First-principles data

low-density non-crystalline InGaZnO4 (mass density 5.24 g/cm³), O atom (bonded to 1 In and 2 Zn; to 1 In and 3 Zn without the defect; 3.22 Å from the defect) at interstitial H (charge -1; as a hydroxyl; nearest metals Zn at 2.4 Å, Zn at 2.4 Å, Ga at 2.7 Å, In at 3.0 Å and Zn at 3.4 Å) | HSE06 on r2SCAN geometries (remark: such values missed their lab check; a learned potential made the glass; metals trap two of the electrons, and in HSE06 such forms are almost never as stable as charge +1; includes a lasting rearrangement of the glass) | quadrupole coupling C_Q of ¹⁷O: 3.81 MHz